Calculated properties

We ran ωB97M-V/SMD//B3LYP-D4 on the aqueous oxidation of the Si-H bond of Si(OSiH3)2(SiH3)-H (a cluster model of silicon's native oxide) by H2O2 (1 M etchant, +3 explicit H2O, multi-step oxidation) (remark: this method missed its lab check; the change with temperature is unreliable) and found that its Gibbs energy of activation at 80 °C taken as the largest increase from the reactants or any preceding minimum is 128.8 kJ/mol and its common logarithm of the transition-state theory (TST) rate per bond per second in 1 molar etchant at 80 °C is -6.2.